Computed values

When perovskite SrTiO3 with 4 Ba for Sr in 8 formula units (one quasi-random cell, (110) film at 0% biaxial strain, space group Cc, pseudocubic axes a ≤ b, single domain at 0 K and fixed strain) is calculated with LDA (remark: the same calculation in r2SCAN+rVV10 missed its lab check; for one orientation of the dopants; seems to include a switch that may be irreversible; the cell is polar, so this may be a frozen ferroelectric's response; r2SCAN+rVV10 missed a lab check of how strain shifts anatase's soft mode; omits the quantum motion that keeps real SrTiO3 non-polar), the change in out-of-plane polarization from 0 to 1 MV/cm, for the softer sign of the field is 42.22 μC/cm2 and the capacitive energy density at 1 MV/cm (E ⊥ film plane, softer bias direction) is 4.20 J/cm³. When a Si dangling bond (backed by three C) near the interface of SiO2 on 4H-SiC(11-20) (0.8 Å into the 4H-SiC from interface 2, total charge -1, reaction: Si-H → H in one of that atom's back bonds) is calculated with HISS (remark: one path at one site in one model; the same calculation in HSE06 missed its lab check), the barrier height for the reverse reaction is 0.26 eV. When Pb on the Al site (Pb(Al)) in ordered Ga0.875Al0.125As [F-43m, No. 216] (alloy with ordered site occupancies) is calculated with HSE06, the nearest-neighbor Pb-As distance (charge state +1) is 2.64 Å, the off-center displacement of Pb (charge state +1) is 0.05 Å, the nearest-neighbor Pb-As distance (charge state 0) is 2.70 Å and the off-center displacement of Pb (charge state 0) is 0.01 Å. When interstitial F diffusion in Nb2N [P-31m, No. 162] ((001) in-plane diffusion, highest-lying saddle configuration, fluorine neighboured by 4 Nb and 2 N) is calculated with r2SCAN, the lower vibrational energy ħω of F perpendicular to the migration path (host atoms fixed) is 27 meV and the higher vibrational energy ħω of F perpendicular to the migration path (host atoms fixed) is 62 meV. When the band of the antisymmetric Hf-O stretch of O bonded to three Hf (mixed with the skeletal bend at Hf bonded to two Cl and four O; Hf-O stretch of O bonded to two Hf; one mode per cell) at the reacting site after the step O-H* + O-HfCl3* → (O)2HfCl2* + HCl (earlier: HfCl4 binds at O-H and loses Cl as HCl) on amorphous HfO2 with 6.7 OH per nm² (1.2 nm² cell) is calculated with r2SCAN+rVV10 (remark: not checked against measurements; one small patch, and a learned potential made the glass; the product may have lower forms), the infrared band strength per cell for out-of-plane polarisation is 0.2 km/mol. We ran DD-r2SCAN on a vacancy–Hf defect pair (Vac(Ga)–Hf(Ga)) in monoclinic Ga2O3 (Ga sites with 4 O ligands, mean bond length 1.84 Å, and 4 O ligands, mean bond length 1.84 Å, net spin moment 2 μB when the charge is +2 and 1 μB when it is +1) (remark: one charge is never the lowest (negative U); the pair isn't bound at some charges; the carrier changes its orbital on the way; one vibration describes it poorly; the host also self-traps holes; from an extrapolated curve; such barriers missed their lab check, and real ones can be far lower) and found that its height of the crossing point above the initial-state minimum in the configuration coordinate diagram, hole capture at q = +1 is 0.00 eV. When ZnTe [F-43m, No. 216] (fully relaxed (111)[-1-12] shear deformation) is calculated with RPBE (remark: not checked against measurements), the shear strain (engineering) at peak stress is 28 %. When gaseous SiMe(NCO) (name: (isocyanato)(methyl)silicon) is calculated with binary-encounter-Bethe (BEB) theory on G0W0 levels//ωB97X-D3(BJ) (remark: not checked against measurements), the k_ion (Maxwellian electrons, kBT = 2 eV) is 3.6e-16 m³/s, the k_ion (Maxwellian electrons, kBT = 3 eV) is 2.6e-15 m³/s, the k_ion (Maxwellian electrons, kBT = 5 eV) is 1.6e-14 m³/s and the k_ion (Maxwellian electrons, kBT = 10 eV) is 7.8e-14 m³/s. When an interstitial O atom near the interface of a SiO2 layer on Si(001) (interface 1, 0.4 Å deep in Si, 2 bonded Si neighbours when charged +2, 2 when charged -2) is calculated with HSE06 (remark: one site in one model; its rebonding leaves an atom further out short of a bond), the total spin moment in charge state -2 is 0.00 μ_B, the distance from the O atom to its nearest bonded neighbor, Si, in the -2 charge state is 1.596 Å and the intrinsic atomic orbital charge, O atom, q = -2 is -0.93 e. We ran optB88-vdW//rev-vdW-DF2 on the reaction Co(CO)3(NO)* → Co(CO)3* + NO* on the Co/Si termination of CoSi(100) precovered by CH3 at 5.1 per nm² (surface cell area 1.17 nm²) (remark: the same calculation in rev-vdW-DF2 missed its lab check on clean surfaces' barriers; the barrier may be too high, as the path starts above the reactants' lowest state; the saddle has no imaginary mode on a rigid slab; the surface itself rearranges; the layer rearranges into a higher form than its reference, and a lower one may exist; any barrier to entering the layer is left out; further bonds break past the saddle) and found that its transition-state energy referenced to the vapor-phase reactant is -1.84 eV. When Mn on the Li site (Mn(Li)) in ferroelectric LiNbO3 is calculated with r2SCAN, the unpaired-electron count n_unp at a net charge of +6 is 0.0, the unpaired-electron count n_unp at a net charge of +5 is 1, the unpaired-electron count n_unp at a net charge of +4 is 2, the unpaired-electron count n_unp at a net charge of +3 is 3, the unpaired-electron count n_unp at a net charge of +2 is 4 and the unpaired-electron count n_unp at a net charge of +1 is 5. When interstitial Br diffusion in TaN [P-62m, No. 189] (Br on the N site with that atom kicked out in the ground state, at the highest saddle point for 3D diffusion, where Br has 5 Ta and 4 N neighbors and host N is off-lattice) is calculated with r2SCAN, the smallest ħω of the three localized Br modes in a rigid host lattice is 18 meV, the Br vibrational energy ħω (middle of three modes, frozen host lattice) is 40 meV and the highest of the three localised-mode energies of bromine (frozen host) is 52 meV. When an O atom (bonded to 2 In and 2 Zn; 3.46 Å from the defect) at an O vacancy (charge +2; the missing O was bonded to 5 Zn; nearest metals Zn at 2.0 Å, Zn at 2.1 Å, Zn at 2.1 Å, Zn at 2.5 Å and Zn at 2.5 Å) in non-crystalline In-Zn oxide of metal composition In:Zn = 1:2 is calculated with r2SCAN (remark: such values missed their lab check; a learned potential made the glass; includes a lasting rearrangement of the glass; the sign means little, as η is near 1), the nuclear quadrupole coupling constant C_Q of ¹⁷O is -1.98 MHz and the quadrupole asymmetry parameter η is 0.95. When an ordered monolayer of the carboxylic acid C9H18O2 (R-COOH → RCOO* + H*, R = octyl, H* on a surface anion) on bare (10-10) surface of GaN (Γ = 3.04 molecules nm⁻², 1/cell) is calculated with r2SCAN+rVV10 on rev-vdW-DF2 geometries (remark: not checked against measurements), the monolayer formation energy per molecule from the uncoated substrate and the vapor (negative values favorable) is -4.27 eV. We ran LDA on r2SCAN+rVV10 geometries on the short-circuited VN(111)/wz-GaN(0001)/VN(111) heterostructure with each electrode terminated by its V plane (monodomain film 8 cation layers thick, rock-salt-type VN strained into registry with it) (remark: the same calculation in r2SCAN+rVV10 missed its lab check; an interface reacted; carriers spilled into the film in r2SCAN+rVV10, so barriers and fields reflect a pinned band edge, not the interface; includes any change in the interface's bonding) and found that its switching-induced shift of the electron injection barrier (P away from minus toward the electrode) is -2.01 eV. When [ScBr(H2O)5]²⁺ in aqueous solution (geometry: octahedral, multiplicity: 1) is calculated with B3LYP-D4/C-PCM with no outer waters, the harmonic wavenumber of the highest-frequency mode is 3822 1/cm.